When Ag₂BaGeSeS₃ (Cm, No. 8) is calculated with LDA (remark: doubtful: it includes the strain energy of another functional's geometry), the energy of mixing from BaAg2GeS4 and BaAg2GeSe4 in the I-42m structure is 4.972 meV/atom.
We ran LDA on Ag₂BaGeSe₃S (Cm, No. 8) (remark: doubtful: it includes the strain energy of another functional's geometry) and found that its energy of mixing from BaAg2GeS4 and BaAg2GeSe4 in the I-42m structure is 4.285 meV/atom.